Calculations on Hf replacing Ti (HfTi) in titanium trisulfide (TiS3) (space group #11) (1-in-8 replacement) with HSE06+D3(BJ) (remark: doubtful: it includes the strain energy of another functional's geometry) yield an energy of substitution of -0.94 eV.
With TASK, we obtain for a ThRhSb(110) slab (space group #216) (11.7 Å thin film) an ionisation energy of 3.07 eV.